| formula | symmetry | system | theory | result |
|---|---|---|---|---|
| 4H-SiC | P63mc | As on Si's site next to Mg on Si's site, 4H polytype, charge +1, Cs symmetry, atom: the defect's Mg, with 4 C as neighbours | r2SCAN | single-atom (Einstein) wavenumber (stiffest axis, with all other atoms held) 375 cm-1; single-atom (Einstein) wavenumber (middle axis, with all other atoms held) 352 cm-1; single-atom (Einstein) wavenumber (softest axis, with all other atoms held) 334 cm-1 |
| alpha-quartz SiO2 | P3_221, #154 | interstitial F (F_i), charge -1, C1 symmetry, atom: the defect's F, with 1 Si as neighbours | HSE06 at r²SCAN's lattice | single-atom (Einstein) wavenumber (stiffest axis, with all other atoms held) 543 cm-1 |